Simulation summary

* low-density a-InGaZnO₄ (ρ = 5.53 g/cm³), O atom (bonded to 2 In, 1 Ga and 1 Zn; 3.19 Å from the defect) at an O vacancy (charge 0; the missing O was bonded to 1 Ga and 2 Zn; nearest metals Ga at 1.4 Å, Zn at 1.8 Å, Ga at 2.9 Å, Zn at 3.1 Å and Ga at 3.8 Å): HSE06 on r²SCAN geometries (remark: such values missed their lab check; a learned potential made the glass; the sign means little, as η is near 1) quadrupole coupling C_Q of ¹⁷O 3.88 MHz